Calculated properties

- LaIrSi₂ (Cmcm, orthorhombic): r²SCAN+rVV10 density ρ 8.33 g/cm³, E_compound − E_competing phases -2 meV per atom, cohesive energy 6.38 eV atom⁻¹, density of states at the Fermi energy 0.46 per eV per atom
- Y2O2(C2O4) (C2/m): r2SCAN density ρ 4.20 g/cm³, E_compound − E_competing phases 104 meV per atom, cohesive energy 6.65 eV atom⁻¹
- NbFeP (Pnma, orthorhombic): PBEsol density ρ 8.02 g/cm³, density of states at the Fermi energy 0.28 per eV per atom
- thortveitite-type Mg₂As₂O₇: r2SCAN density ρ 3.97 g/cm³, E_compound − E_competing phases -3 meV per atom, cohesive energy 4.69 eV atom⁻¹ [expt.: density = 4.004 g/cm³ (thortveitite type, X-ray density)]
- HfGeS (P4/nmm, tetragonal): r2SCAN density ρ 9.03 g/cm³, E_compound − E_competing phases -42 meV per atom, density of states at the Fermi energy 0.11 per eV per atom [expt.: density = 9.09 g/cm³ (tetragonal, X-ray density)]
- AgMoO2(AsO4) (Pna21): r2SCAN density ρ 5.05 g/cm³, E_compound − E_competing phases 0 meV per atom, cohesive energy 4.63 eV atom⁻¹
- SrBi (Cmcm): r2SCAN density ρ 6.62 g/cm³, E_compound − E_competing phases 159 meV per atom, cohesive energy 2.90 eV atom⁻¹, density of states at the Fermi energy 0.66 per eV per atom
- Sn₁₂As₂P₇ (P3̄m1, trigonal): r2SCAN density ρ 5.99 g/cm³, cohesive energy 3.27 eV atom⁻¹, density of states at the Fermi energy 0.295 per eV per atom
- NiPtS2 (Pmna): r2SCAN density ρ 7.70 g/cm³, cohesive energy 4.55 eV atom⁻¹
- CsLaSe₆ (P4/nbm, tetragonal): r2SCAN density ρ 4.96 g/cm³, E_compound − E_competing phases 84 meV per atom, cohesive energy 3.48 eV atom⁻¹
- Nb₂HTe₄ (R3m, rhombohedral): PBE density ρ 6.66 g/cm³, E_compound − E_competing phases -59 meV per atom, cohesive energy 4.16 eV atom⁻¹, density of states at the Fermi energy 0.51 per eV per atom
- Rb₄Tl₅Bi₃F₁₈ (P3, trigonal): PBEsol density ρ 6.08 g/cm³
- Pd₅GaSn₂ (I4/mcm, tetragonal): r2SCAN density ρ 10.51 g/cm³, E_compound − E_competing phases 39 meV per atom, cohesive energy 4.26 eV atom⁻¹, density of states at the Fermi energy 0.26 per eV per atom
- SrLaRh4 (F-43m): r2SCAN density ρ 9.39 g/cm³, E_compound − E_competing phases -3 meV per atom, cohesive energy 5.09 eV atom⁻¹, density of states at the Fermi energy 0.73 per eV per atom
- LiNbI₂Cl₆ (P2/m, monoclinic): r²SCAN+rVV10 density ρ 3.25 g/cm³, E_compound − E_competing phases 64 meV per atom, cohesive energy 3.23 eV atom⁻¹
- Cs4CaF6 (R-3): r2SCAN density ρ 4.06 g/cm³, cohesive energy 4.14 eV atom⁻¹
- Re₄Tc (R3̄m, rhombohedral): r2SCAN density ρ 19.11 g/cm³, cohesive energy 7.24 eV atom⁻¹, density of states at the Fermi energy 0.866 per eV per atom
- HfRe₂ (Fd3̄m, cubic): r2SCAN density ρ 17.85 g/cm³, E_compound − E_competing phases 47 meV per atom, density of states at the Fermi energy 0.95 per eV per atom
- Cs2SnI4 (I4/mmm): r²SCAN+rVV10 density ρ 4.17 g/cm³, E_compound − E_competing phases 32 meV per atom, cohesive energy 2.80 eV atom⁻¹
- SrZnBr₄ (I4̄2m, tetragonal): r²SCAN+rVV10 density ρ 4.23 g/cm³, E_compound − E_competing phases 34 meV per atom, cohesive energy 3.28 eV atom⁻¹
- Hf2NCl2 (R-3m): r²SCAN+rVV10 density ρ 8.73 g/cm³, cohesive energy 6.02 eV atom⁻¹, density of states at the Fermi energy 0.19 per eV per atom
- MgBe3Ge2O8 (P3): r²SCAN+rVV10 density ρ 2.75 g/cm³, E_compound − E_competing phases 211 meV per atom, cohesive energy 5.52 eV atom⁻¹
- Ge7Sb2Se10 (R-3m): rev-vdW-DF2 density ρ 5.35 g/cm³, density of states at the Fermi energy 0.01 per eV per atom
- LiCu₃Se₂ (C2/m, monoclinic): r²SCAN+rVV10 density ρ 5.94 g/cm³, E_compound − E_competing phases 62 meV per atom, cohesive energy 3.64 eV atom⁻¹
- Ra₂Rh₅B₄ (Fmmm, orthorhombic): r2SCAN density ρ 9.79 g/cm³, E_compound − E_competing phases 43 meV per atom, cohesive energy 5.40 eV atom⁻¹, density of states at the Fermi energy 0.44 per eV per atom
- PtAlO₂ (P6₃/mmc, hexagonal): r2SCAN density ρ 10.18 g/cm³, E_compound − E_competing phases -7 meV per atom, cohesive energy 5.94 eV atom⁻¹, density of states at the Fermi energy 0.12 per eV per atom
- Pb₂SnF₆ (Aem2, orthorhombic): r²SCAN+rVV10 density ρ 7.26 g/cm³, E_compound − E_competing phases 6 meV per atom, cohesive energy 4.21 eV atom⁻¹
- B₂S₃ (Cm, monoclinic): r2SCAN density ρ 1.52 g/cm³, E_compound − E_competing phases -33 meV per atom, cohesive energy 4.75 eV atom⁻¹ [expt.: B2S3 (monoclinic, P21/c): density = 1.93 g/cm³; B2S3 (phase not stated): cohesive energy = 4.4 eV per atom (heats of formation)]
- BaIrSi (P2₁3, cubic): r2SCAN density ρ 8.11 g/cm³, E_compound − E_competing phases 90 meV per atom, cohesive energy 5.36 eV atom⁻¹, density of states at the Fermi energy 0.70 per eV per atom
- Bi₂Mn₂Te₅ (P3̄m1, trigonal): r²SCAN+rVV10 density ρ 7.10 g/cm³, E_compound − E_competing phases 23 meV per atom, cohesive energy 3.10 eV atom⁻¹
- Ca2Tl5N (P-3m1): r²SCAN+rVV10 density ρ 9.12 g/cm³, E_compound − E_competing phases 9 meV per atom, cohesive energy 3.05 eV atom⁻¹, density of states at the Fermi energy 0.31 per eV per atom
- Rb₃BAs₂ (C2/c, monoclinic): r²SCAN+rVV10 density ρ 3.41 g/cm³, E_compound − E_competing phases -44 meV per atom, cohesive energy 2.99 eV atom⁻¹ [expt.: density = 3.334 g/cm³ (monoclinic, single crystal, X-ray density)]